Computed values

crystal	symmetry	case	method	remark	result
4H-silicon carbide	-	magnesium interstitial (Mg_{i}), polytype 4H, defect charge +2, defect conc. 1E20/cm3, excl. free-carrier scattering, directional avg.	HSE06 (partly with r²SCAN force constants) + T-matrix and Boltzmann transport	the same calculation in r2SCAN missed its lab check on dopants that give free carriers; the defect's scattering is probably a little low; from a small supercell, whose images affect the defect strongly	phonon thermal conductivity at room temperature including only the defect's force-constant perturbation and not its mass 330 W/mK
C	Fd-3m	Pd on C's site, charge -1, 3 unpaired electrons, no free-carrier scattering, 1e20 defects/cm³	HSE06 (partly with r²SCAN force constants) + T-matrix and Boltzmann transport	the same calculation in r2SCAN missed its lab check on dopants that give free carriers; leaves out scattering by the defect's spin or reorientation; from a small supercell, whose images affect the defect strongly	phonon thermal conductivity at room temperature with mean free paths limited to 20 nm by boundary scattering 63.8 W/mK; phonon thermal conductivity at room temperature with mean free paths limited to 100 nm by boundary scattering 175 W/mK; phonon thermal conductivity at room temperature with mean free paths limited to 1000 nm by boundary scattering 338 W/mK
silicon (Si)	-	substitutional lithium atom (LiSi), -1 charge state with 2 unpaired e⁻, excluding scattering by free carriers	HSE06 (partly with r²SCAN force constants) + T-matrix and Boltzmann transport	the same calculation in r2SCAN missed its lab check on dopants that give free carriers; leaves out scattering by the defect's spin or reorientation; rough, as its electronic state depends on the k-points; rough, as an atom is too loosely held to be harmonic	κ_L at room temperature with 1 × 10¹⁷ defects/cm³ 171 W/mK; phonon heat conductivity for 1 × 10¹⁸ defects per cubic centimetre at room temperature 156 W/mK; κ_L at room temperature with 1 × 10¹⁹ defects/cm³ 107 W/mK; lattice thermal conductivity κ_L (300 K, 1e20 defects/cm³) 40.2 W/mK
wurtzite GaN	P63mc	W on Ga's site, charge +3, no free-carrier scattering, 1e20 defects/cm³, averaged over directions	PBEsol (partly with r²SCAN force constants) + T-matrix and Boltzmann transport	the same calculation in r2SCAN missed its lab check on dopants that give free carriers; the defect's scattering is probably a little low; from a small supercell, whose images affect the defect strongly	phonon thermal conductivity at room temperature with mean free paths limited to 20 nm by boundary scattering 13.3 W/mK; phonon thermal conductivity at room temperature with mean free paths limited to 100 nm by boundary scattering 24.7 W/mK; phonon thermal conductivity at room temperature with mean free paths limited to 1000 nm by boundary scattering 43.7 W/mK
alpha-gallium oxide	-	indium substitutional on gallium (InGa), direction-averaged, at a neutral defect density of 1e20 cm^-3	r²SCAN + T-matrix and Boltzmann transport	this method missed its lab check	phonon thermal conductivity at room temperature with the defect's mass mismatch but unchanged force constants 15.8 W/mK; lattice thermal conductivity at room temperature with defect scattering from force-constant changes only 16.0 W/mK
rutile SnO2	P42/mnm	Ta on Sn's site, charge +1, no free-carrier scattering, averaged over directions	HSE06 (partly with r²SCAN force constants) + T-matrix and Boltzmann transport	the same calculation in r2SCAN missed its lab check on dopants that give free carriers; the defect's scattering is probably a little low	κ_L at room temperature with 1 × 10¹⁷ defects/cm³ 47.7 W/mK; phonon heat conductivity for 1 × 10¹⁸ defects per cubic centimetre at room temperature 47.5 W/mK; κ_L at room temperature with 1 × 10¹⁹ defects/cm³ 46.1 W/mK; lattice thermal conductivity κ_L (300 K, 1e20 defects/cm³) 37.8 W/mK; lattice part of the thermal conductivity at room temperature with 1 × 10²¹ defects per cm³ 20.7 W/mK
gallium phosphide (GaP)	-	oxygen interstitial (O_{i}), charge state -2, free-carrier scattering neglected	r²SCAN + T-matrix and Boltzmann transport	this method missed its lab check on dopants that give free carriers; the defect's scattering is probably a little low	κ_L at room temperature with 1 × 10¹⁷ defects/cm³ 103 W/mK; phonon heat conductivity for 1 × 10¹⁸ defects per cubic centimetre at room temperature 99.9 W/mK; κ_L at room temperature with 1 × 10¹⁹ defects/cm³ 78.6 W/mK; lattice thermal conductivity κ_L (300 K, 1e20 defects/cm³) 39.6 W/mK; lattice part of the thermal conductivity at room temperature with 1 × 10²¹ defects per cm³ 17.0 W/mK
zinc oxide (ZnO)	-	gallium substitutional on zinc (GaZn), charge state +1, free-carrier scattering neglected, defect concentration 1 × 10²⁰ cm⁻³, directionally averaged	HSE06 (partly with r²SCAN force constants) + T-matrix and Boltzmann transport	the same calculation in r2SCAN missed its lab check on dopants that give free carriers; the defect's scattering is probably a little low	phonon thermal conductivity at room temperature with mean free paths limited to 20 nm by boundary scattering 10.4 W/mK; phonon thermal conductivity at room temperature with mean free paths limited to 100 nm by boundary scattering 21.0 W/mK; phonon thermal conductivity at room temperature with mean free paths limited to 1000 nm by boundary scattering 36.2 W/mK
boron nitride (BN)	F-43m	phosphorus substitutional on boron (PB), +1 charge state with 1 unpaired e⁻, excluding scattering by free carriers	HSE06 (partly with r²SCAN force constants) + T-matrix and Boltzmann transport	the same calculation in r2SCAN missed its lab check on dopants that give free carriers; the defect's scattering is probably a little low; leaves out scattering by the defect's spin or reorientation	κ_L at room temperature with 1 × 10¹⁷ defects/cm³ 903 W/mK; phonon heat conductivity for 1 × 10¹⁸ defects per cubic centimetre at room temperature 890 W/mK; κ_L at room temperature with 1 × 10¹⁹ defects/cm³ 792 W/mK; lattice thermal conductivity κ_L (300 K, 1e20 defects/cm³) 499 W/mK; lattice part of the thermal conductivity at room temperature with 1 × 10²¹ defects per cm³ 219 W/mK
indium gallium zinc oxide (ZnInGaO4)	R3m	hafnium substitutional on gallium (HfGa), ordered host, defect charge +1, carrier scattering of phonons omitted, direction-averaged	HSE06 (partly with r²SCAN force constants) + T-matrix and Boltzmann transport	the same calculation in r2SCAN missed its lab check on dopants that give free carriers; the defect's scattering is probably a little low; the real, disordered material conducts heat much less well	κ_L at room temperature with 1 × 10¹⁷ defects/cm³ 25.4 W/mK; phonon heat conductivity for 1 × 10¹⁸ defects per cubic centimetre at room temperature 25.3 W/mK; κ_L at room temperature with 1 × 10¹⁹ defects/cm³ 24.9 W/mK; lattice thermal conductivity κ_L (300 K, 1e20 defects/cm³) 21.5 W/mK; lattice part of the thermal conductivity at room temperature with 1 × 10²¹ defects per cm³ 12.8 W/mK
aluminum nitride (AlN)	-	lead substitutional on aluminum (PbAl), charge state -1, free-carrier scattering neglected, defect concentration 1 × 10²⁰ cm⁻³, directionally averaged	HSE06 (partly with r²SCAN force constants) + T-matrix and Boltzmann transport	the same calculation in r2SCAN missed its lab check on dopants that give free carriers; the defect's scattering is probably a little low	phonon thermal conductivity at room temperature with mean free paths limited to 20 nm by boundary scattering 26.7 W/mK; phonon thermal conductivity at room temperature with mean free paths limited to 100 nm by boundary scattering 51.0 W/mK; phonon thermal conductivity at room temperature with mean free paths limited to 1000 nm by boundary scattering 70.0 W/mK
zinc-blende GeSi	F-43m	interstitial Cu, ordered model, charge +1, no free-carrier scattering, 1e20 defects/cm³	PBEsol (partly with r²SCAN force constants) + T-matrix and Boltzmann transport	the same calculation in r2SCAN missed its lab check on dopants that give free carriers; the real, disordered material conducts heat much less well	phonon thermal conductivity at room temperature including only the defect's force-constant perturbation and not its mass 67.9 W/mK
corundum (alumina)	-	arsenic substitutional on aluminum (AsAl), 1E20 defects/cm3 of charge -2, As relaxes away from the ideal site, no phonon scattering by carriers, direction-averaged	HSE06 (partly with r²SCAN force constants) + T-matrix and Boltzmann transport	the same calculation in r2SCAN missed its lab check on dopants that give free carriers; the defect's scattering is probably a little low	lattice thermal conductivity at room temperature with defect scattering from force-constant changes only 26.1 W/mK